Simulation summary

Formula  Space group  System  Theory  Remark  E_surf [J m⁻²]
Au3Sn3Bi  R-3  (0001) surface, 12.1 Å film  LDA  doubtful: it includes the strain energy of another functional's geometry  0.55